Relaxed structures from a DFT study of the reaction O-H* + Hf(NMe2)4 → O-Hf(NMe2)3* + HNMe2 (first ligand exchange) on hydroxylated wurtzite ZnO(10-10), with 3.0 terminal OH, 3.0 bridging OH and 3.0 H2O per nm²

They can include metastable forms and reference structures, such as a clean host or a free molecule. Learned potentials proposed many of the starting structures, and made any amorphous part.

A slab (C8H56HfN4O80Zn64), relaxed in r2SCAN+rVV10 with the first 88 atoms held:
213
Lattice="12.9027 0 0 0 10.3924 0 0 0 35" pbc="T T F"
H 1.854 4.167 6.003
H 8.318 4.17 6.008
H 1.847 9.373 6
H 8.319 9.37 6.008
H 6.069 4.037 6.57
H 12.515 4.037 6.569
H 6.075 9.238 6.571
H 12.517 9.236 6.568
O 1.286 4.003 6.761
O 5.088 4.026 6.765
O 7.744 4.007 6.762
O 11.533 4.026 6.764
O 1.282 9.206 6.76
O 5.092 9.226 6.764
O 7.747 9.205 6.763
O 11.533 9.224 6.76
H 4.942 3.122 7.176
H 11.389 3.121 7.174
H 4.946 8.321 7.171
H 11.388 8.32 7.169
H 1.544 2.453 7.562
H 7.999 2.456 7.565
H 1.546 7.647 7.561
H 8.002 7.651 7.565
O 4.84 1.925 8.349
O 11.291 1.925 8.347
Zn 1.596 5.087 8.326
Zn 8.048 5.091 8.327
O 4.841 7.121 8.347
O 11.292 7.121 8.347
Zn 1.595 10.286 8.326
Zn 8.048 10.287 8.33
Zn 4.858 0.016 8.387
Zn 11.307 0.016 8.384
O 1.598 1.899 8.387
O 8.049 1.902 8.39
Zn 4.857 5.212 8.388
Zn 11.308 5.212 8.388
O 1.599 7.095 8.386
O 8.051 7.097 8.39
Zn 3.285 2.573 9.286
Zn 6.37 2.577 9.334
Zn 9.738 2.574 9.288
Zn 12.822 2.575 9.333
O 3.223 4.545 9.29
O 9.675 4.546 9.292
Zn 3.287 7.769 9.285
Zn 6.372 7.772 9.333
Zn 9.739 7.77 9.288
Zn 12.823 7.772 9.332
O 3.223 9.742 9.289
O 9.676 9.742 9.292
O 0.008 4.541 9.365
O 6.46 4.542 9.366
O 0.007 9.737 9.365
O 6.46 9.737 9.367
O 3.217 1.942 11.145
O 9.669 1.943 11.146
O 3.217 7.139 11.144
O 9.669 7.139 11.147
O 0 1.941 11.18
O 6.451 1.942 11.181
Zn 0.002 5.164 11.217
Zn 3.221 5.161 11.169
Zn 6.453 5.164 11.218
Zn 9.673 5.161 11.171
O 0 7.138 11.18
O 6.451 7.138 11.181
Zn 0.001 10.359 11.217
Zn 3.221 10.357 11.169
Zn 6.452 10.36 11.218
Zn 9.673 10.357 11.171
Zn 1.617 2.58 12.08
Zn 4.825 2.575 12.082
Zn 8.068 2.58 12.08
Zn 11.278 2.576 12.082
O 1.624 4.546 12.136
O 4.824 4.545 12.131
O 8.075 4.546 12.136
O 11.277 4.545 12.131
Zn 1.617 7.776 12.079
Zn 4.826 7.771 12.081
Zn 8.068 7.777 12.08
Zn 11.279 7.772 12.082
O 1.623 9.742 12.136
O 4.824 9.74 12.131
O 8.075 9.743 12.136
O 11.276 9.74 12.132
Zn 1.615 0.001 13.985
O 1.604 1.969 13.954
O 4.839 1.963 13.956
O 8.032 1.959 13.951
O 11.295 1.962 13.954
Zn 1.619 5.197 13.979
Zn 4.848 5.185 13.995
Zn 8.041 5.184 13.994
Zn 11.293 5.193 13.976
O 1.607 7.164 13.953
O 4.852 7.16 13.971
O 8.05 7.155 13.961
O 11.307 7.161 13.955
Zn 4.837 10.381 13.98
Zn 8.04 10.379 13.992
Zn 11.291 10.383 13.977
Zn -0.001 2.568 14.907
Zn 3.223 2.59 14.881
Zn 6.441 2.613 14.921
Zn 9.655 2.591 14.851
O 0.005 4.548 14.913
O 3.216 4.564 14.914
O 9.685 4.559 14.879
Zn 0.005 7.806 14.898
Zn 3.227 7.786 14.884
Zn 9.675 7.765 14.879
O 6.435 9.721 14.907
O 9.673 9.735 14.865
O 0.005 9.778 14.928
O 3.217 9.758 14.911
O 6.444 4.588 14.963
Zn 6.46 7.742 14.969
Zn 6.337 0.006 16.745
O 3.199 1.973 16.733
O 9.665 1.956 16.69
Zn 9.56 5.18 16.727
Zn 0.004 5.251 16.709
O 9.686 7.134 16.732
O 3.214 7.167 16.74
Zn 9.748 10.384 16.698
Zn 3.295 0.008 16.754
O 6.41 1.964 16.776
O 12.897 1.974 16.801
Zn 3.323 5.204 16.753
O 0.016 7.19 16.771
Zn 12.824 10.375 16.795
Zn 6.479 5.141 16.909
O 6.506 7.157 16.886
O 11.291 4.508 17.647
O 8.044 9.783 17.567
Zn 11.243 2.532 17.669
Zn 4.814 2.647 17.706
Zn 8.054 2.572 17.723
O 1.6 4.533 17.709
O 8.1 4.486 17.723
Zn 4.834 7.826 17.724
Zn 11.253 7.815 17.739
O 1.612 9.739 17.707
O 4.817 9.735 17.736
O 11.261 9.737 17.719
Zn 1.621 2.515 17.772
O 4.824 4.555 17.759
Zn 1.629 7.739 17.764
Zn 8.126 7.767 17.772
H 8.085 10.372 18.38
H 11.259 5.095 18.451
H 1.66 10.287 18.534
H 1.628 5.048 18.551
H 4.734 0.544 18.909
H 11.129 0.532 18.947
H 4.682 5.731 18.918
O 8.337 1.35 19.237
O 4.596 1.447 19.325
O 10.949 1.444 19.328
O 1.93 1.456 19.348
O 4.512 6.635 19.33
O 11.381 6.567 19.274
O 1.806 6.671 19.366
H 9.95 1.433 19.474
H 3.618 1.465 19.529
H 8.803 4.973 19.49
H 12.304 6.455 19.544
H 3.527 6.646 19.484
O 8.95 7.917 19.551
H 9.187 8.853 19.6
H 7.73 1.449 19.976
H 12.77 8.516 19.954
H 1.379 1.624 20.117
H 7.089 6.488 20.22
H 1.501 7.041 20.2
H 6.684 4.757 20.286
H 12.66 10.203 20.437
H 11.975 4.343 20.549
N 8.752 5.204 20.491
C 7.33 5.541 20.699
C 12.544 9.171 20.8
H 10.009 3.556 20.921
H 8.277 3.224 21.103
Hf 10.213 7.096 21.134
C 9.059 3.978 21.244
N 11.219 8.924 21.326
H 0.531 4.855 21.412
C 12.349 4.677 21.521
H 0.426 9.019 21.566
H 7.781 8.84 21.701
H 7.137 5.641 21.766
H 10.948 0.558 21.882
N 11.653 5.854 21.977
H 12.24 3.829 22.217
H 9.13 4.212 22.307
C 10.919 9.941 22.319
C 7.789 8.29 22.646
N 8.901 7.362 22.703
H 6.819 7.775 22.735
H 9.934 9.781 22.755
H 0.401 6.534 23.126
H 11.652 9.931 23.144
C 12.227 6.321 23.227
H 7.833 9.025 23.465
H 11.74 7.241 23.562
H 12.123 5.577 24.034
H 9.692 5.919 24.009
C 8.876 6.64 23.956
H 7.93 6.088 24.088
H 8.964 7.318 24.82

A slab (C8H56HfN4O80Zn64), relaxed in r2SCAN+rVV10 with the first 88 atoms held:
213
Lattice="12.9027 0 0 0 10.3924 0 0 0 35" pbc="T T F"
H 1.854 4.167 6.003
H 8.318 4.17 6.008
H 1.847 9.373 6
H 8.319 9.37 6.008
H 6.069 4.037 6.57
H 12.515 4.037 6.569
H 6.075 9.238 6.571
H 12.517 9.236 6.568
O 1.286 4.003 6.761
O 5.088 4.026 6.765
O 7.744 4.007 6.762
O 11.533 4.026 6.764
O 1.282 9.206 6.76
O 5.092 9.226 6.764
O 7.747 9.205 6.763
O 11.533 9.224 6.76
H 4.942 3.122 7.176
H 11.389 3.121 7.174
H 4.946 8.321 7.171
H 11.388 8.32 7.169
H 1.544 2.453 7.562
H 7.999 2.456 7.565
H 1.546 7.647 7.561
H 8.002 7.651 7.565
O 4.84 1.925 8.349
O 11.291 1.925 8.347
Zn 1.596 5.087 8.326
Zn 8.048 5.091 8.327
O 4.841 7.121 8.347
O 11.292 7.121 8.347
Zn 1.595 10.286 8.326
Zn 8.048 10.287 8.33
Zn 4.858 0.016 8.387
Zn 11.307 0.016 8.384
O 1.598 1.899 8.387
O 8.049 1.902 8.39
Zn 4.857 5.212 8.388
Zn 11.308 5.212 8.388
O 1.599 7.095 8.386
O 8.051 7.097 8.39
Zn 3.285 2.573 9.286
Zn 6.37 2.577 9.334
Zn 9.738 2.574 9.288
Zn 12.822 2.575 9.333
O 3.223 4.545 9.29
O 9.675 4.546 9.292
Zn 3.287 7.769 9.285
Zn 6.372 7.772 9.333
Zn 9.739 7.77 9.288
Zn 12.823 7.772 9.332
O 3.223 9.742 9.289
O 9.676 9.742 9.292
O 0.008 4.541 9.365
O 6.46 4.542 9.366
O 0.007 9.737 9.365
O 6.46 9.737 9.367
O 3.217 1.942 11.145
O 9.669 1.943 11.146
O 3.217 7.139 11.144
O 9.669 7.139 11.147
O 0 1.941 11.18
O 6.451 1.942 11.181
Zn 0.002 5.164 11.217
Zn 3.221 5.161 11.169
Zn 6.453 5.164 11.218
Zn 9.673 5.161 11.171
O 0 7.138 11.18
O 6.451 7.138 11.181
Zn 0.001 10.359 11.217
Zn 3.221 10.357 11.169
Zn 6.452 10.36 11.218
Zn 9.673 10.357 11.171
Zn 1.617 2.58 12.08
Zn 4.825 2.575 12.082
Zn 8.068 2.58 12.08
Zn 11.278 2.576 12.082
O 1.624 4.546 12.136
O 4.824 4.545 12.131
O 8.075 4.546 12.136
O 11.277 4.545 12.131
Zn 1.617 7.776 12.079
Zn 4.826 7.771 12.081
Zn 8.068 7.777 12.08
Zn 11.279 7.772 12.082
O 1.623 9.742 12.136
O 4.824 9.74 12.131
O 8.075 9.743 12.136
O 11.276 9.74 12.132
O 8.051 7.157 13.948
O 1.601 1.963 13.955
O 4.841 1.963 13.959
O 8.047 1.964 13.954
O 11.293 1.958 13.957
Zn 1.611 5.188 13.992
Zn 4.84 5.182 13.987
Zn 8.056 5.188 13.992
Zn 11.289 5.181 13.984
O 1.601 7.158 13.954
O 4.843 7.154 13.952
O 11.296 7.153 13.954
Zn 1.608 10.386 13.988
Zn 4.838 10.384 13.981
Zn 8.059 10.388 13.988
Zn 11.294 10.379 13.982
Zn 3.217 2.588 14.881
Zn 6.449 2.584 14.919
Zn 9.668 2.584 14.877
Zn 12.9 2.578 14.915
O 0 4.555 14.922
O 3.223 4.56 14.916
O 6.45 4.56 14.935
O 9.671 4.554 14.904
Zn 3.223 7.775 14.878
Zn 6.45 7.778 14.906
Zn 9.67 7.776 14.872
Zn 12.9 7.771 14.914
O 0.004 9.749 14.925
O 9.674 9.75 14.895
O 3.222 9.75 14.903
O 6.449 9.757 14.923
O 3.216 1.956 16.732
O 9.66 1.953 16.724
O 3.232 7.166 16.73
O 9.666 7.153 16.716
Zn 3.295 10.382 16.743
Zn 9.756 10.381 16.739
O 12.896 1.95 16.79
O 6.443 1.966 16.799
Zn 3.303 5.197 16.767
Zn 6.376 5.196 16.797
Zn 9.748 5.188 16.754
Zn 12.821 5.18 16.781
O 6.449 7.168 16.776
O 12.888 7.156 16.793
Zn 6.384 10.386 16.778
Zn 12.831 10.371 16.783
Zn 11.266 2.627 17.694
Zn 4.817 2.65 17.697
O 1.605 4.498 17.674
O 8.065 4.513 17.692
O 11.279 4.533 17.735
Zn 4.829 7.834 17.71
Zn 11.258 7.82 17.713
O 1.619 9.697 17.696
O 8.072 9.703 17.665
O 11.282 9.732 17.737
O 4.831 9.755 17.745
Zn 1.617 2.504 17.751
Zn 8.074 2.513 17.763
O 4.832 4.56 17.763
Zn 1.607 7.681 17.755
Zn 8.072 7.687 17.756
H 1.633 5.074 18.493
H 8.116 5.08 18.514
H 1.656 10.254 18.516
H 8.124 10.259 18.487
H 4.72 0.533 18.858
H 11.186 0.531 18.897
H 11.175 5.754 18.953
H 4.891 5.902 19.025
H 2.871 6.466 19.244
O 1.908 1.432 19.339
O 4.58 1.423 19.317
O 8.385 1.412 19.319
O 11.046 1.433 19.32
O 1.902 6.558 19.299
O 8.372 6.589 19.309
O 10.992 6.656 19.339
O 4.746 6.804 19.405
H 3.599 1.445 19.506
H 10.064 1.447 19.513
H 9.995 6.645 19.49
H 6.232 9.077 19.911
H 6.374 3.492 19.969
H 1.302 1.617 20.063
H 7.805 1.571 20.068
H 3.807 3.821 20.07
H 7.791 6.811 20.059
H 3.809 9.163 20.105
H 7.945 9.159 20.366
H 2.499 7.327 20.723
C 6.925 9.041 20.758
H 2.349 9.712 20.942
C 6.384 3.805 21.026
C 3.98 4.119 21.115
C 3.287 9.162 21.064
H 7.339 4.3 21.219
N 5.292 4.694 21.319
H 3.191 4.852 21.362
H 6.726 9.923 21.39
N 3.04 7.772 21.496
N 6.795 7.801 21.503
H 6.339 2.889 21.636
Hf 5.079 6.675 21.563
H 3.803 3.244 21.758
H 3.901 9.688 21.801
H 8.831 7.671 22.052
H 1.197 8.198 22.441
C 7.836 7.706 22.517
C 2.162 7.736 22.677
H 1.998 6.703 22.98
H 7.705 6.805 23.117
H 7.82 8.571 23.195
H 2.623 8.269 23.505
N 4.964 6.635 23.632
H 5.281 8.713 23.775
H 4.658 4.584 23.919
C 5.107 7.842 24.417
C 4.707 5.507 24.499
H 4.218 8.053 25.035
H 3.762 5.617 25.056
H 5.959 7.775 25.111
H 5.502 5.389 25.254

A slab (C8H56HfN4O80Zn64), relaxed in r2SCAN+rVV10 with the first 88 atoms held:
213
Lattice="12.9027 0 0 0 10.3924 0 0 0 35" pbc="T T F"
H 1.854 4.167 6.003
H 8.318 4.17 6.008
H 1.847 9.373 6
H 8.319 9.37 6.009
H 6.069 4.037 6.57
H 12.515 4.037 6.569
H 6.075 9.238 6.571
H 12.516 9.236 6.568
O 1.286 4.004 6.761
O 5.088 4.026 6.765
O 7.744 4.007 6.762
O 11.533 4.026 6.764
O 1.282 9.206 6.76
O 5.092 9.226 6.764
O 7.748 9.205 6.763
O 11.533 9.224 6.76
H 4.942 3.122 7.176
H 11.389 3.121 7.174
H 4.946 8.321 7.171
H 11.388 8.32 7.169
H 1.544 2.453 7.562
H 7.999 2.456 7.565
H 1.546 7.647 7.561
H 8.002 7.651 7.565
O 4.84 1.925 8.349
O 11.291 1.925 8.347
Zn 1.596 5.087 8.326
Zn 8.048 5.091 8.327
O 4.842 7.121 8.347
O 11.292 7.121 8.347
Zn 1.596 10.286 8.326
Zn 8.048 10.287 8.33
Zn 4.858 0.016 8.388
Zn 11.308 0.016 8.384
O 1.598 1.9 8.387
O 8.049 1.902 8.39
Zn 4.858 5.212 8.388
Zn 11.308 5.212 8.388
O 1.599 7.095 8.386
O 8.051 7.097 8.39
Zn 3.285 2.573 9.286
Zn 6.37 2.577 9.334
Zn 9.738 2.574 9.288
Zn 12.822 2.575 9.333
O 3.223 4.545 9.29
O 9.675 4.546 9.292
Zn 3.287 7.769 9.285
Zn 6.372 7.772 9.333
Zn 9.739 7.77 9.288
Zn 12.823 7.772 9.332
O 3.223 9.742 9.289
O 9.676 9.742 9.292
O 0.008 4.541 9.365
O 6.46 4.542 9.366
O 0.007 9.737 9.365
O 6.46 9.737 9.367
O 3.217 1.942 11.145
O 9.669 1.943 11.146
O 3.217 7.139 11.144
O 9.669 7.139 11.147
O 0 1.941 11.18
O 6.451 1.942 11.182
Zn 0.002 5.164 11.217
Zn 3.221 5.161 11.169
Zn 6.453 5.164 11.218
Zn 9.673 5.161 11.171
O 0 7.138 11.18
O 6.451 7.138 11.181
Zn 0.001 10.359 11.217
Zn 3.221 10.357 11.169
Zn 6.452 10.36 11.218
Zn 9.673 10.357 11.171
Zn 1.617 2.58 12.08
Zn 4.825 2.576 12.082
Zn 8.068 2.58 12.08
Zn 11.278 2.576 12.082
O 1.624 4.546 12.136
O 4.824 4.545 12.131
O 8.075 4.546 12.136
O 11.277 4.545 12.132
Zn 1.617 7.776 12.079
Zn 4.826 7.771 12.081
Zn 8.068 7.777 12.08
Zn 11.279 7.772 12.082
O 1.624 9.742 12.136
O 4.824 9.74 12.131
O 8.075 9.743 12.136
O 11.276 9.74 12.132
O 11.287 7.147 13.947
O 8.048 7.153 13.943
O 1.606 1.965 13.956
O 4.839 1.966 13.959
O 8.048 1.966 13.954
O 11.292 1.963 13.956
Zn 1.612 5.187 13.996
Zn 4.828 5.179 13.995
Zn 8.053 5.186 13.991
Zn 11.299 5.177 13.99
O 1.613 7.156 13.954
O 4.833 7.151 13.961
Zn 1.617 10.384 13.988
Zn 4.843 10.383 13.978
Zn 8.062 10.391 13.984
Zn 11.285 10.384 13.978
Zn 3.22 2.607 14.877
Zn 6.448 2.584 14.917
Zn 9.668 2.582 14.879
Zn 12.901 2.582 14.909
O 0.009 4.557 14.945
O 6.446 4.559 14.935
O 9.672 4.553 14.899
Zn 3.221 7.759 14.91
Zn 6.449 7.778 14.9
Zn 9.663 7.779 14.861
Zn 12.899 7.773 14.884
O 3.231 9.732 14.885
O 12.9 9.75 14.898
O 6.457 9.756 14.915
O 9.671 9.752 14.901
O 3.214 4.58 14.958
Zn 3.326 0.011 16.713
O 3.229 1.976 16.721
O 9.661 1.962 16.728
Zn 9.747 5.184 16.742
O 9.655 7.148 16.705
O 12.89 7.138 16.746
Zn 9.746 10.39 16.746
O 6.455 1.967 16.794
O 12.883 1.971 16.786
Zn 3.279 5.174 16.838
Zn 6.369 5.192 16.798
Zn 12.852 5.172 16.815
O 3.206 7.146 16.791
O 6.459 7.161 16.765
Zn 6.407 10.388 16.77
Zn 12.819 10.39 16.751
Zn 11.262 7.83 17.635
O 1.629 9.753 17.572
Zn 1.621 2.458 17.743
Zn 4.83 2.632 17.712
Zn 11.261 2.629 17.713
O 8.068 4.519 17.695
O 11.277 4.541 17.74
Zn 1.606 7.754 17.698
Zn 4.845 7.838 17.709
O 4.849 9.746 17.705
O 8.075 9.703 17.692
O 11.285 9.734 17.717
Zn 8.075 2.515 17.768
O 1.604 4.491 17.79
O 4.839 4.539 17.773
Zn 8.07 7.691 17.756
H 1.67 10.29 18.419
H 8.137 5.079 18.514
H 8.123 10.256 18.517
H 1.586 4.774 18.75
H 4.759 0.507 18.857
H 11.186 0.526 18.913
H 11.193 5.729 18.859
H 4.847 5.793 19.017
O 1.926 1.286 19.263
O 4.601 1.398 19.305
O 8.382 1.422 19.327
O 11.034 1.427 19.327
O 8.433 6.631 19.324
O 11.082 6.641 19.281
O 4.945 6.725 19.341
H 3.62 1.38 19.488
H 10.051 1.436 19.519
H 10.107 6.675 19.513
O 1.165 7.368 19.522
H 0.197 7.362 19.581
H 0.201 3.275 19.77
H 3.211 3.579 19.764
H 1.347 1.42 20.019
H 7.816 6.76 20.049
H 7.814 1.582 20.086
H 4.275 6.948 20.131
H 2.823 9.153 20.143
H 4.55 9.248 20.531
C 0.402 3.825 20.705
C 2.854 3.945 20.737
N 1.588 4.655 20.653
H 12.418 4.445 20.879
H 11.543 8.86 20.904
C 3.562 8.972 20.926
H 0.342 9.35 20.869
H 3.641 4.612 21.115
N 3.54 7.57 21.346
H 2.814 3.083 21.416
H 0.447 3.076 21.512
Hf 1.651 6.57 21.502
C 12.467 8.92 21.506
H 3.348 9.657 21.76
H 5.57 7.595 21.947
N 12.865 7.628 22.027
H 12.267 9.634 22.32
H 10.895 6.971 22.425
C 4.577 7.36 22.358
H 4.578 6.324 22.698
C 11.859 7.122 22.937
H 1.802 3.735 23.212
H 4.425 8.001 23.235
N 1.914 5.817 23.41
H 12.171 6.166 23.362
H 11.675 7.819 23.769
C 1.935 4.494 23.981
H 1.979 7.827 24.047
H 2.882 4.283 24.504
C 2.012 6.813 24.46
H 1.131 4.361 24.724
H 2.949 6.716 25.031
H 1.182 6.729 25.18

A slab (C6H49HfN3O80Zn64), relaxed in r2SCAN+rVV10 with the first 88 atoms held:
203
Lattice="12.9027 0 0 0 10.3924 0 0 0 35" pbc="T T F"
H 1.854 4.167 6.003
H 8.318 4.17 6.008
H 1.847 9.373 6
H 8.319 9.37 6.008
H 6.069 4.037 6.57
H 12.515 4.037 6.569
H 6.075 9.238 6.571
H 12.517 9.236 6.568
O 1.286 4.003 6.761
O 5.088 4.026 6.765
O 7.744 4.007 6.762
O 11.533 4.026 6.764
O 1.282 9.206 6.76
O 5.092 9.226 6.764
O 7.747 9.205 6.763
O 11.533 9.224 6.76
H 4.942 3.122 7.176
H 11.389 3.121 7.174
H 4.946 8.321 7.171
H 11.388 8.32 7.169
H 1.544 2.453 7.562
H 7.999 2.456 7.565
H 1.546 7.647 7.561
H 8.002 7.651 7.565
O 4.84 1.925 8.349
O 11.291 1.925 8.347
Zn 1.596 5.087 8.326
Zn 8.048 5.091 8.327
O 4.841 7.121 8.347
O 11.292 7.121 8.347
Zn 1.595 10.286 8.326
Zn 8.048 10.287 8.33
Zn 4.858 0.016 8.387
Zn 11.307 0.016 8.384
O 1.598 1.899 8.387
O 8.049 1.902 8.39
Zn 4.857 5.212 8.388
Zn 11.308 5.212 8.388
O 1.599 7.095 8.386
O 8.051 7.097 8.39
Zn 3.285 2.573 9.286
Zn 6.37 2.577 9.334
Zn 9.738 2.574 9.288
Zn 12.822 2.575 9.333
O 3.223 4.545 9.29
O 9.675 4.546 9.292
Zn 3.287 7.769 9.285
Zn 6.372 7.772 9.333
Zn 9.739 7.77 9.288
Zn 12.823 7.772 9.332
O 3.223 9.742 9.289
O 9.676 9.742 9.292
O 0.008 4.541 9.365
O 6.46 4.542 9.366
O 0.007 9.737 9.365
O 6.46 9.737 9.367
O 3.217 1.942 11.145
O 9.669 1.943 11.146
O 3.217 7.139 11.144
O 9.669 7.139 11.147
O 0 1.941 11.18
O 6.451 1.942 11.181
Zn 0.002 5.164 11.217
Zn 3.221 5.161 11.169
Zn 6.453 5.164 11.218
Zn 9.673 5.161 11.171
O 0 7.138 11.18
O 6.451 7.138 11.181
Zn 0.001 10.359 11.217
Zn 3.221 10.357 11.169
Zn 6.452 10.36 11.218
Zn 9.673 10.357 11.171
Zn 1.617 2.58 12.08
Zn 4.825 2.575 12.082
Zn 8.068 2.58 12.08
Zn 11.278 2.576 12.082
O 1.624 4.546 12.136
O 4.824 4.545 12.131
O 8.075 4.546 12.136
O 11.277 4.545 12.131
Zn 1.617 7.776 12.079
Zn 4.826 7.771 12.081
Zn 8.068 7.777 12.08
Zn 11.279 7.772 12.082
O 1.623 9.742 12.136
O 4.824 9.74 12.131
O 8.075 9.743 12.136
O 11.276 9.74 12.132
O 1.603 7.158 13.946
O 11.283 7.153 13.95
O 1.602 1.963 13.952
O 4.847 1.961 13.958
O 8.047 1.963 13.954
O 11.29 1.96 13.956
Zn 1.612 5.189 13.986
Zn 4.846 5.18 13.988
Zn 8.055 5.19 13.991
Zn 11.285 5.182 13.982
O 4.851 7.153 13.957
O 8.041 7.16 13.956
Zn 1.613 10.387 13.988
Zn 4.848 10.38 13.985
Zn 8.055 10.385 13.992
Zn 11.287 10.381 13.983
Zn 3.221 2.582 14.878
Zn 6.45 2.581 14.926
Zn 9.666 2.581 14.88
Zn 12.901 2.574 14.91
O 0.001 4.55 14.91
O 3.222 4.555 14.903
O 6.455 4.56 14.944
O 9.669 4.554 14.906
Zn 3.225 7.781 14.864
Zn 6.448 7.772 14.94
Zn 9.661 7.78 14.875
Zn 12.896 7.782 14.884
O 0.002 9.758 14.92
O 3.226 9.752 14.902
O 6.454 9.751 14.937
O 9.671 9.753 14.907
O 3.215 1.954 16.723
O 9.663 1.963 16.731
Zn 3.296 5.19 16.75
O 3.207 7.153 16.71
O 9.663 7.152 16.722
O 12.889 7.151 16.747
Zn 3.315 10.385 16.749
O 6.45 1.957 16.801
O 12.896 1.965 16.789
Zn 6.383 5.196 16.806
Zn 9.748 5.189 16.751
Zn 12.832 5.182 16.759
O 6.445 7.167 16.825
Zn 6.385 10.373 16.8
Zn 9.749 10.39 16.754
Zn 12.833 10.388 16.78
Zn 4.816 2.624 17.707
Zn 11.27 2.631 17.708
O 1.613 4.491 17.675
O 4.826 4.531 17.726
O 8.073 4.518 17.711
O 11.291 4.542 17.728
Zn 1.621 7.724 17.682
Zn 11.273 7.832 17.667
O 1.623 9.717 17.673
O 4.833 9.727 17.748
O 8.075 9.709 17.704
O 11.287 9.737 17.729
Zn 1.622 2.484 17.763
Zn 8.072 2.505 17.771
Zn 8.082 7.698 17.784
Zn 4.796 7.816 17.752
H 1.608 4.999 18.518
H 8.15 5.06 18.537
H 1.672 10.245 18.514
H 8.128 10.265 18.526
H 4.735 0.536 18.926
H 11.195 0.541 18.922
H 4.625 5.724 18.856
H 11.246 5.719 18.861
O 1.931 1.404 19.323
O 4.59 1.443 19.329
O 8.391 1.428 19.335
O 11.047 1.445 19.329
O 4.435 6.615 19.277
O 8.507 6.648 19.342
O 11.152 6.625 19.299
O 1.527 6.692 19.328
H 3.608 1.455 19.523
H 10.066 1.456 19.526
H 10.173 6.661 19.523
H 0.619 6.734 19.653
H 1.373 1.579 20.087
H 7.824 1.589 20.094
H 7.991 6.819 20.134
H 0.646 3.748 20.646
H 6.263 5.896 20.814
Hf 3.158 6.649 20.894
H 0.745 9.63 20.939
H 0.217 5.398 21.118
H 3.072 0.058 21.419
C 0.842 4.544 21.389
H 0.354 7.96 21.387
H 2.867 2.863 21.469
N 2.245 4.888 21.471
N 2.405 8.446 21.536
C 1.007 8.805 21.625
C 6.136 6.093 21.881
H 4.303 9.271 21.904
C 3.247 9.533 22
C 2.985 3.784 22.061
H 4.05 4.013 22.111
N 4.789 6.527 22.146
H 6.881 6.848 22.194
H 0.464 4.171 22.353
H 6.39 5.167 22.425
H 0.74 9.136 22.64
H 2.636 3.56 23.08
H 3.054 9.775 23.057
C 4.578 6.733 23.566
H 3.551 7.052 23.764
H 5.248 7.508 23.97
H 4.759 5.813 24.144
